DFT results

Calculations on a vacancy on the N sublattice (V_N) in 2H-aluminium nitride (charge +2, spin 1/2, about C3v symmetry, nucleus: Al with 4 N at 1.88 to 1.89 Å, 3.14 Å from the atom with the most spin) with HSE06 hybrid DFT (remark: the isotropic part lacks core polarization) yield an isotropic ²⁷Al hyperfine coupling a of 9.21 MHz and an axial ²⁷Al hyperfine coupling b (A∥ = a + 2b) of 0.38 MHz.

With DD-PBE0 on HSE06 geometries, we obtain for Cr substituting for Al (Cr_Al) in alpha-aluminum(III) oxide (R-3c) (charge 0, spin 3/2, about C3 symmetry, nucleus: Al with 6 O at 1.85 to 1.97 Å, 3.49 Å from the atom with the most spin, mean of 3 alike) (remark: the isotropic part lacks core polarization) an isotropic ²⁷Al hyperfine coupling a of 1.41 MHz and an axial ²⁷Al hyperfine coupling b (A∥ = a + 2b) of 0.55 MHz.